First-principles data

At the HSE06@PBE level, AlGa2PAs2 (space group Cm, monoclinic) (+2% biaxial strain in the (001) plane, other dimensions held) shows a computed direct band gap of 1.738 eV. At the r2SCAN meta-GGA level, Zr2SnHfO8 (space group I-42m) shows a harmonic mean of the directional hole effective masses of 1.641 m_e. According to DFT (PBE), NbZrCN (space group R3m, rhombohedral) (remark: doubtful: it includes the strain energy of another functional's geometry) has an E_f of -1.11 eV/atom. According to r2SCAN meta-GGA, SnHfPb2O6 (space group P4/mmm, tetragonal) (remark: doubtful) has a harmonic mean of the directional hole effective masses of 1.756 m_e. At the DFT-LDA level, In2Te5 (space group I4/m, tetragonal) shows a computed band gap of 0.94 eV. According to PW91, Bi2MnFeO6 (space group P4/mmm) (at 16 GPa) has a net magnetization of 0.63 μB per atom. At the AM05 level, Si5GeN8 (space group Pm, monoclinic) (-2.4% biaxial strain in the (100) plane, other dimensions held) shows a CBM effective mass of 0.77 m_e. At the MACE-MPA-0+D3(BJ) (machine-learned potential) level, ZnMgSe2 (space group R3m, rhombohedral) shows a c44 of 16.95 GPa, a ν_VRH of 0.339, an aggregate compressional wave velocity VP of 4.461 km/s, a transverse acoustic velocity vT in polycrystalline form of 2.204 km/s and a Debye characteristic temperature from elastic data of 253.7 K. At the DFT (PBE) level, NbTaSb2 (space group Imm2, orthorhombic) shows a lowest zone-center optical phonon frequency (negative if imaginary) of 100.8 cm^-1. At the PET-OMat-S (machine-learned potential) level, In12CuAg2Au (space group Pmm2, orthorhombic) (+0.8% biaxial strain in the (100) plane) shows an E_strain of 0.304 meV per atom and an average in-plane stress (tensile positive) of 0.222 GPa. According to r2SCAN meta-GGA, Ru2TiWO8 (space group P2/m, monoclinic) (+1.5% uniaxial strain along [001]) has a longest Ti bond length in the first coordination shell of 2.002 Å and a mean lateral strain ε_lat of -0.648 %. At the BLYP level, InGa3P2As2 (space group Pmm2) (+1% biaxial strain in the (001) plane, other dimensions held) shows a harmonic mean of the directional hole effective masses of 0.100 m_e.